Calculated properties

LaCuO3 (space group Pm-3m)
functional: WC
density of states within about 0.2 eV of the Fermi level: 0.227 states/eV per atom

AlPtLa (space group C2/m, monoclinic)
functional: r2SCAN+rVV10
density of states within about 0.2 eV of the Fermi level: 0.541 states/eV per atom

Mo2VSi2 (space group P4/mbm), +2.4% biaxial strain in the (001) plane
functional: WC
density of states within about 0.2 eV of the Fermi level: 0.871 states/eV per atom

VCo2Si2 (space group I4/mmm, tetragonal)
functional: DFT (LDA)
density of states within about 0.2 eV of the Fermi level: 0.710 states/eV per atom
shear modulus (Hill average): 84.48 GPa
Young's modulus (Hill average): 223.9 GPa
elastic constant C11: 301.3 GPa
elastic constant C12: 157.6 GPa
elastic constant C13: 159.6 GPa

Zr4C2NO (space group R-3m, rhombohedral)
functional: SG4
density of states within about 0.2 eV of the Fermi level: 0.326 states/eV per atom

Ga5FeLu (space group P4/mmm, tetragonal)
functional: DFT-PBEsol
density of states within about 0.2 eV of the Fermi level: 0.422 states/eV per atom

CaGa2 (space group P6/mmm)
functional: DFT-HSE06
remark: doubtful: it relaxed to a cell whose proportions differ from the given one's by over 8%
density of states within about 0.2 eV of the Fermi level: 0.381 states/eV per atom
mean Fermi velocity: 6.830 10⁵ m/s

Lu4GeAsSe2 (space group P2/m, monoclinic)
functional: DFT-PBEsol
density of states within about 0.2 eV of the Fermi level: 0.212 states/eV per atom

GaTi3C (space group Pm-3m, cubic)
functional: DFT (LDA)
density of states within about 0.2 eV of the Fermi level: 0.601 states/eV per atom

IrPt5 (space group C2/m)
functional: DFT-r2SCAN
density of states within about 0.2 eV of the Fermi level: 1.488 states/eV per atom

PtNb (space group P2/m, monoclinic), +3.38% shear deformation between [001] and [010]
functional: DFT-r2SCAN
density of states within about 0.2 eV of the Fermi level: 0.536 states/eV per atom
energy relative to the unstrained cell: 5.326 meV/atom
shear stress: 3.091 GPa

FeCo3Au3 (space group R3m)
functional: DFT-r2SCAN
density of states within about 0.2 eV of the Fermi level: 0.661 states/eV per atom
spin polarisation near the Fermi level: -61.70 %
largest spin moment on one atom: 3.031 μB

NbMoW5 (space group Cm)
functional: WC
density of states within about 0.2 eV of the Fermi level: 0.422 states/eV per atom

WPd3SSe4 (space group P3m1, trigonal)
functional: MVS
density of states within about 0.2 eV of the Fermi level: 0.557 states/eV per atom

Cu2YGeP (space group I4mm, tetragonal)
functional: DFT-PBEsol
density of states within about 0.2 eV of the Fermi level: 0.462 states/eV per atom

Mn2Rh3Ge (space group P-3m1), at 6 GPa
functional: DFT-HSE06
density of states within about 0.2 eV of the Fermi level: 0.174 states/eV per atom
spin polarisation near the Fermi level: 18.91 %
largest spin moment on one atom: 4.143 μB

Ag5MgSr (space group I-4m2, tetragonal), ε_biax = -1% in the (001) plane
functional: r2SCAN+SOC
density of states within about 0.2 eV of the Fermi level: 0.375 states/eV per atom

IrNiZr4Ge2Si2 (space group Cm, monoclinic)
functional: BEEF-vdW
density of states within about 0.2 eV of the Fermi level: 0.513 states/eV per atom

Pt7Au2 (space group P-31m, trigonal)
functional: DFT-HSE06
density of states within about 0.2 eV of the Fermi level: 0.906 states/eV per atom

ZnPd6Ta (space group P4/mmm, tetragonal), under 3 GPa
functional: DFT-PBEsol
density of states within about 0.2 eV of the Fermi level: 0.422 states/eV per atom

Co2YSi2 (space group I4/mmm, tetragonal), under 10 GPa
functional: DFT-r2SCAN
density of states within about 0.2 eV of the Fermi level: 0.441 states/eV per atom

HfScP2 (space group R-3m, rhombohedral)
functional: DFT-r2SCAN
density of states within about 0.2 eV of the Fermi level: 0.340 states/eV per atom
mean Fermi velocity: 7.009 10⁵ m/s
shear modulus (Hill average): 82.92 GPa
Young's modulus (Hill average): 204.0 GPa
elastic constant C11: 232.2 GPa
elastic constant C12: 62.64 GPa

NbZr2Se3Te3 (space group P3m1, trigonal)
functional: DFT (LDA)
density of states within about 0.2 eV of the Fermi level: 0.496 states/eV per atom

Ru3Ni2Al5 (space group P2/m), +0.75% biaxial strain in the (001) plane
functional: DFT-PBEsol
density of states within about 0.2 eV of the Fermi level: 0.245 states/eV per atom
energy relative to the unstrained cell: 1.517 meV/atom
mean in-plane stress, positive in tension: 2.677 GPa

CmPt2 (space group Fd-3m), +1% uniaxial strain along [111]
functional: WC
density of states within about 0.2 eV of the Fermi level: 0.507 states/eV per atom
spin polarisation near the Fermi level: -5.39 %
largest spin moment on one atom: 6.653 μB

FeRuSc4 (space group I422, tetragonal), under 4 GPa
functional: DFT-r2SCAN
density of states within about 0.2 eV of the Fermi level: 0.763 states/eV per atom
shear modulus (Hill average): 30.03 GPa
Young's modulus (Hill average): 82.60 GPa
elastic constant C11: 164.1 GPa
elastic constant C12: 98.02 GPa
elastic constant C13: 69.15 GPa

Mn5VTa4 (space group P4/mmm, tetragonal), +2% (001) biaxial strain, out-of-plane dimension fixed
functional: DFT-PBEsol
density of states within about 0.2 eV of the Fermi level: 0.336 states/eV per atom
energy relative to the unstrained cell: 20.22 meV/atom
mean in-plane stress, positive in tension: 11.53 GPa

Ga3Co4Cr (space group P4/mmm, tetragonal), under 12 GPa
functional: TASK
density of states within about 0.2 eV of the Fermi level: 0.491 states/eV per atom
spin polarisation near the Fermi level: 55.59 %
largest spin moment on one atom: 2.049 μB

Pt2Nb3Hf3 (space group Pmm2, orthorhombic), under uniaxial strain of -3% in the [010] direction
functional: r2SCAN+SOC
density of states within about 0.2 eV of the Fermi level: 0.567 states/eV per atom
energy relative to the unstrained cell: 16.70 meV/atom
uniaxial stress, positive in tension: -9.933 GPa

Rh5Pt (space group P-62m)
functional: DFT-PBEsol
density of states within about 0.2 eV of the Fermi level: 1.742 states/eV per atom
shear modulus (Hill average): 109.5 GPa
Young's modulus (Hill average): 292.0 GPa
elastic constant C11: 479.4 GPa
elastic constant C12: 182.2 GPa
elastic constant C13: 214.1 GPa

Pd2In3 (space group P-3m1), -3% biaxial strain in the (10-10) plane
functional: DFT-PBEsol
density of states within about 0.2 eV of the Fermi level: 0.284 states/eV per atom
mean in-plane stress, positive in tension: -5.699 GPa

FeTi2LaN (space group P4/mmm, tetragonal), under 3 GPa
functional: DFT-PBEsol
density of states within about 0.2 eV of the Fermi level: 1.090 states/eV per atom
spin polarisation near the Fermi level: 3.38 %
largest spin moment on one atom: 1.802 μB